Calculated properties

3C-SiC (#216), +1.5% biaxial strain in the (110) plane | PBE+D3(BJ) | total energy per atom referenced to zero strain 8.053 meV per atom | avg. in-plane stress (+ = tension) 8.176 GPa
TiGeO4 (P21/c), -4.5% uniaxial strain along [100], other dimensions held | PET-MAD-S 1.6+D3(BJ) (machine-learned potential) | total energy per atom referenced to zero strain 25.39 meV per atom | longitudinal stress in uniaxial tension (+) or compression (−) -18.76 GPa
K2PdC2 (#164), -1.5% biaxial strain in the (10-10) plane | DFT (r2SCAN) | total energy per atom referenced to zero strain 5.456 meV per atom | avg. in-plane stress (+ = tension) -2.363 GPa
Ni5AuZn6 (#47), -0.5% uniaxial strain along [100] | PET-OMat-S (machine-learned potential) | total energy per atom referenced to zero strain 0.059 meV per atom | longitudinal stress in uniaxial tension (+) or compression (−) -0.297 GPa
Fe2PtNi9 (#123), +1.5% biaxial strain in the (100) plane | MACE-MPA-0 (machine-learned potential) | total energy per atom referenced to zero strain 4.017 meV per atom | avg. in-plane stress (+ = tension) 3.602 GPa
GeSi2O6 (#21), +2% biaxial strain in the (100) plane | PET-OMat-S (machine-learned potential) | total energy per atom referenced to zero strain 6.247 meV per atom | avg. in-plane stress (+ = tension) 3.384 GPa
cubic SrTiO3, +2.4% biaxial strain in the (001) plane, other dimensions held | DFT (PBE) | total energy per atom referenced to zero strain 15.98 meV per atom | avg. in-plane stress (+ = tension) 8.527 GPa
Ti3MoS7Se (#156), +2.4% uniaxial strain along [11-20] | PBE+D3(BJ) | total energy per atom referenced to zero strain 4.210 meV per atom | longitudinal stress in uniaxial tension (+) or compression (−) 3.177 GPa
HfO2 (#137), +2% biaxial strain in the (001) plane, other dimensions held | DFT (PBE) | total energy per atom referenced to zero strain 15.36 meV per atom | avg. in-plane stress (+ = tension) 10.78 GPa
Cu2InGaO4 (P-6m2), +1.5% uniaxial strain along [0001], other dimensions held | SevenNet-l3i5+D3(BJ) (machine-learned potential) | total energy per atom referenced to zero strain 3.562 meV per atom | longitudinal stress in uniaxial tension (+) or compression (−) 6.011 GPa
LuScTa2O8 (#3), -2% uniaxial strain along [001] | MACE-MPA-0+D3(BJ) (machine-learned potential) | total energy per atom referenced to zero strain 3.122 meV per atom | longitudinal stress in uniaxial tension (+) or compression (−) -4.112 GPa
Cu2ZnSnSe4 (#121), -0.8% biaxial strain in the (110) plane | DFT (PBEsol) | total energy per atom referenced to zero strain 1.072 meV per atom | avg. in-plane stress (+ = tension) -0.881 GPa
Mg2SSe (#115), +1.2% biaxial strain in the (001) plane | DFT (LDA) | total energy per atom referenced to zero strain 0.809 meV per atom | avg. in-plane stress (+ = tension) 0.504 GPa
InAlAsSb (#160), +4.5% shear strain between [0001] and [11-20] | DFT (PBEsol) | total energy per atom referenced to zero strain 4.202 meV per atom | shear stress τ 1.050 GPa
Mg3Zn2S5 (Immm), -2% uniaxial strain along [010] | DFT (PBEsol) | total energy per atom referenced to zero strain 3.081 meV per atom | longitudinal stress in uniaxial tension (+) or compression (−) -2.943 GPa
Hf2ZrTiN4 (#10), +2% biaxial strain in the (001) plane | PET-OMAD-S (machine-learned potential) | total energy per atom referenced to zero strain 11.09 meV per atom | avg. in-plane stress (+ = tension) 7.964 GPa